La on Hf's site near the interface of monoclinic HfO2(001) on amorphous SiO2 (0.9 Å into the monoclinic HfO2 from interface 2, at a site bonded to 7 O) was studied in HSE06 (remark: one site in one model; a metastable level; this method missed its lab check), where its ε_vert(0→-1) − E_VBM(monoclinic HfO2) equals 3.19 eV, its relaxation energy after the vertical transition from charge 0 to -1 equals 1.73 eV, its ε_vert(-1→0) − E_VBM(monoclinic HfO2) equals 0.18 eV, its relaxation energy after the vertical transition from charge -1 to 0 equals 1.28 eV and its total mass-weighted displacement, 0/-1 equals 4.0 amu^½ Å.